Computed values

Compound, Symmetry, Method, Calculated band-gap energy [eV], measured
SbBO3, R3c, r²SCAN, 3.81, -
KLiO, Cmce, HSE06, 3.07, -
RbBaCuZrO4, P4/nmm, HSE06, 4.15, -
CuSbS2, Cmc2_1, r²SCAN, 0.54, "CuSbS2 (Pnma): band gap = 1.5 eV (direct, p-type)"